Simulation summary

Ir$_3$Rh intermetallic [Pm$\bar{3}$m]
functional: PBEsol+DMFT
largest paramagnetic-state d-shell local moment at long times: 0.072 μ_B
max. instantaneous d moment: 1.285 μ_B
quasiparticle mass enhancement 1/Z: 1.034

Fe5Co6In [C2/m]
functional: PBEsol+DMFT
largest paramagnetic-state d-shell local moment at long times: 2.518 μ_B
max. instantaneous d moment: 2.741 μ_B

magnesium vanadium zinc oxide Mg$_6$VZnO$_8$ [P4/mmm], neutral oxygen-site vacancy (next to 5 Mg and 1 Zn), 32-atom supercell
functional: PBEsol+DMFT
largest paramagnetic-state d-shell local moment at long times: 2.915 μ_B
max. instantaneous d moment: 2.990 μ_B

C1 N3 Si2 Ti8 [Cm]
functional: PBEsol+DMFT
largest paramagnetic-state d-shell local moment at long times: 0.128 μ_B
max. instantaneous d moment: 1.561 μ_B
quasiparticle mass enhancement 1/Z: 1.170

Ta$_2$CoAl$_3$ intermetallic [R$\bar{3}$m]
functional: PBEsol+DMFT
largest paramagnetic-state d-shell local moment at long times: 0.255 μ_B
max. instantaneous d moment: 1.403 μ_B
quasiparticle mass enhancement 1/Z: 1.194

NbNi3Se4 [P-43m]
functional: PBEsol+DMFT
largest paramagnetic-state d-shell local moment at long times: 0.380 μ_B
max. instantaneous d moment: 1.662 μ_B

ordered FeGa$_{0.5}$Al$_{0.5}$ [Fm$\bar{3}$m]
functional: PBEsol+DMFT
largest paramagnetic-state d-shell local moment at long times: 0.622 μ_B
max. instantaneous d moment: 1.764 μ_B

Mn$_3$Al$_{10}$ intermetallic [P6$_3$/mmc], gallium replacing aluminum (13-fold site), 1 out of 20
functional: PBEsol+DMFT
largest paramagnetic-state d-shell local moment at long times: 1.054 μ_B
max. instantaneous d moment: 2.171 μ_B

FeAl intermetallic [Pm$\bar{3}$m], copper replacing aluminum, 1 out of 16
functional: PBEsol+DMFT
largest paramagnetic-state d-shell local moment at long times: 0.848 μ_B
max. instantaneous d moment: 1.844 μ_B

HfTaFe4 [F-43m]
functional: PBEsol+DMFT
largest paramagnetic-state d-shell local moment at long times: 0.863 μ_B
max. instantaneous d moment: 2.000 μ_B

yttrium nickel antimonide Y$_6$NiSb$_2$ [P$\bar{6}$2m]
functional: PBEsol+DMFT
largest paramagnetic-state d-shell local moment at long times: 0.056 μ_B
max. instantaneous d moment: 1.040 μ_B

iridium nickel silicide Ir$_3$NiSi$_2$ [Pmc2$_1$], germanium replacing silicon (next to 9 Ir and 1 Ni), 1 out of 8
functional: PBEsol+DMFT
largest paramagnetic-state d-shell local moment at long times: 0.133 μ_B
max. instantaneous d moment: 1.007 μ_B

CrCo$_3$ intermetallic [P6$_3$/mmc], (0001) surface, 5.9 Å thick film
functional: PBEsol+DMFT
largest paramagnetic-state d-shell local moment at long times: 1.270 μ_B
max. instantaneous d moment: 2.580 μ_B
quasiparticle mass enhancement 1/Z: 1.900

titanium copper telluride Ti$_6$CuTe$_2$ [P$\bar{6}$2m]
functional: PBEsol+DMFT
largest paramagnetic-state d-shell local moment at long times: 0.184 μ_B
max. instantaneous d moment: 1.686 μ_B
quasiparticle mass enhancement 1/Z: 1.244

MnNiSn intermetallic [P6$_3$/mmc], (11$\bar{2}$0) surface, 6.5 Å thick film
functional: PBEsol+DMFT
largest paramagnetic-state d-shell local moment at long times: 3.761 μ_B
max. instantaneous d moment: 3.860 μ_B

CrAu$_5$ intermetallic [Cmmm]
functional: PBEsol+DMFT
largest paramagnetic-state d-shell local moment at long times: 4.473 μ_B
max. instantaneous d moment: 4.537 μ_B

potassium chromium sulfide KCr$_5$S$_8$ [C2/m], neutral sulfur-site vacancy (site 1 of 4), 28-atom supercell
functional: PBEsol+DMFT
remark: not the ground state
largest paramagnetic-state d-shell local moment at long times: 3.593 μ_B
max. instantaneous d moment: 3.758 μ_B

V6WO12 [R-3]
functional: PBEsol+DMFT
largest paramagnetic-state d-shell local moment at long times: 1.940 μ_B
max. instantaneous d moment: 2.151 μ_B

rhombohedral perovskite LaCuO$_3$, arsenic replacing copper, 12.5% As doping
functional: PBEsol+DMFT
largest paramagnetic-state d-shell local moment at long times: 0.373 μ_B
max. instantaneous d moment: 0.963 μ_B

Hf2ZrVN4 [R3m], Ta substituting for Hf (site 2 of 2), 1 in 8
functional: PBEsol+DMFT
remark: doubtful: the cells may differ in a second way, such as a distortion that only some of them made, so their differences needn't come from the stated change
largest paramagnetic-state d-shell local moment at long times: 0.664 μ_B
max. instantaneous d moment: 1.851 μ_B

O8 P2 Sr1 V1 [C2/m]
functional: PBEsol+DMFT
largest paramagnetic-state d-shell local moment at long times: 1.001 μ_B
max. instantaneous d moment: 1.525 μ_B

Ir$_3$Rh$_2$ intermetallic [I4/mmm], (110) surface, 3.8 Å thick film
functional: PBEsol+DMFT
largest paramagnetic-state d-shell local moment at long times: 0.179 μ_B
max. instantaneous d moment: 1.304 μ_B
quasiparticle mass enhancement 1/Z: 1.096

zirconium cobalt sulfide Zr$_2$CoS$_4$ [Cm], phosphorus replacing sulfur (site 4 of 4), 12.5% P doping
functional: PBEsol+DMFT
largest paramagnetic-state d-shell local moment at long times: 1.523 μ_B
max. instantaneous d moment: 1.827 μ_B

V2Se [P4/nmm], sheet, 1 layer
functional: PBEsol+DMFT
largest paramagnetic-state d-shell local moment at long times: 0.302 μ_B
max. instantaneous d moment: 1.909 μ_B
quasiparticle mass enhancement 1/Z: 1.308

B4 ZnO, niobium replacing zinc, 1 out of 18
functional: PBEsol+DMFT
largest paramagnetic-state d-shell local moment at long times: 1.851 μ_B
max. instantaneous d moment: 2.104 μ_B

lithium strontium iron nitride LiSr$_2$Fe$_2$N$_3$ [C2/c], indium replacing iron, 1 out of 8
functional: PBEsol+DMFT
largest paramagnetic-state d-shell local moment at long times: 3.457 μ_B
max. instantaneous d moment: 3.582 μ_B

barium manganese fluoride BaMnF$_4$ [Cmc2$_1$], chromium replacing manganese, 1 out of 4
functional: PBEsol+DMFT
remark: not the ground state
largest paramagnetic-state d-shell local moment at long times: 4.922 μ_B
max. instantaneous d moment: 4.929 μ_B

Fe3RhPd2 [Cmmm]
functional: PBEsol+DMFT
largest paramagnetic-state d-shell local moment at long times: 2.620 μ_B
max. instantaneous d moment: 2.830 μ_B

CrPt2Al [P4/mmm], Ga substituting for Al, 25% Ga
functional: PBEsol+DMFT
largest paramagnetic-state d-shell local moment at long times: 3.889 μ_B
max. instantaneous d moment: 4.044 μ_B

NiAs-type CoS [P6$_3$/mmc], (10$\bar{1}$0) surface, 8.6 Å thick film
functional: PBEsol+DMFT
largest paramagnetic-state d-shell local moment at long times: 0.333 μ_B
max. instantaneous d moment: 1.462 μ_B
quasiparticle mass enhancement 1/Z: 1.560

Co$_3$Pt$_4$Ni intermetallic [I4/mmm], (100) surface, 5.7 Å thick film
functional: PBEsol+DMFT
largest paramagnetic-state d-shell local moment at long times: 1.885 μ_B
max. instantaneous d moment: 2.011 μ_B

Ti$_3$In intermetallic [Fm$\bar{3}$m]
functional: PBEsol+DMFT
largest paramagnetic-state d-shell local moment at long times: 0.973 μ_B
max. instantaneous d moment: 1.853 μ_B
quasiparticle mass enhancement 1/Z: 1.808